{"formula": "amorphous MgSiO3", "case": "one Ne atom, at one cell's bottleneck, in a ring of 3 Mg, 3 Si and 6 O atoms, centred 1.6 Å from the nearest atom of the undisturbed glass, closest contact Ne to Mg 2.13 Å", "xc": "transition-state theory on r2SCAN+rVV10", "remark": "not checked against measurements; a learned potential made the glass; uncertain by an order of magnitude or more; a real film may be far more permeable", "log10 of the permeability in mol/(m s Pa) (that cell's, dilute gas, 25 °C)": -46.7, "log10 of the permeability in mol/(m s Pa) (that cell's, dilute gas, 200 °C)": -34.7, "log10 of the permeability in mol/(m s Pa) (that cell's, dilute gas, 400 °C)": -28.6, "log10 of the permeability in mol/(m s Pa) (that cell's, dilute gas, 900 °C)": -22.4}
{"formula": "a-Hf2Si2O5N2", "case": "one Ar atom", "xc": "transition-state theory on rev-vdW-DF2 on r2SCAN+rVV10 geometries", "remark": "not checked against measurements; a learned potential made the glass; uncertain by an order of magnitude or more; a real film may be far more permeable; in some cells what the saddle joins is unconfirmed, or the top is approximate, as no saddle converged", "log10 of the permeability in mol/(m s Pa) (dilute gas, 25 °C, median over 5 cells)": -71.8, "log10 of the permeability in mol/(m s Pa) (dilute gas, 200 °C, median over 5 cells)": -50.6, "log10 of the permeability in mol/(m s Pa) (dilute gas, 400 °C, median over 5 cells)": -39.9, "log10 of the permeability in mol/(m s Pa) (dilute gas, 900 °C, median over 5 cells)": -29.0}
{"formula": "B-doped silica glass with B/Si = 4/15 (simulated as Si30B8O72)", "case": "one HF molecule, at one cell's bottleneck, in a ring of 8 Si, 2 B and 10 O atoms, centred 2.1 Å from the nearest atom of the undisturbed glass, closest contact H to O 1.46 Å", "xc": "transition-state theory on r2SCAN+rVV10", "remark": "not checked against measurements; the glass is a bond-switching model; uncertain by an order of magnitude or more; a real film may be far more permeable", "log10 of the permeability in mol/(m s Pa) (that cell's, dilute gas, 200 °C)": -17.3, "log10 of the permeability in mol/(m s Pa) (that cell's, dilute gas, 400 °C)": -16.6, "log10 of the permeability in mol/(m s Pa) (that cell's, dilute gas, 900 °C)": -15.9}
{"formula": "amorphous As2Se3", "case": "one H2O molecule, at one cell's bottleneck, centred 2.18 Å from the nearest atom of the undisturbed glass, closest contact H to Se 2.28 Å", "xc": "transition-state theory on r2SCAN+rVV10", "remark": "not checked against measurements; a learned potential made the glass; uncertain by an order of magnitude or more; a real film may be far more permeable", "log10 of the permeability in mol/(m s Pa) (that cell's, dilute gas, 200 °C)": -15.3, "log10 of the permeability in mol/(m s Pa) (that cell's, dilute gas, 400 °C)": -15.2}